Simulation summary

We ran rev-vdW-DF2 on L11 NiCu (-2.4% uniaxial strain along [1-100], other dimensions held) and found that its calculated band gap is 0.00 eV.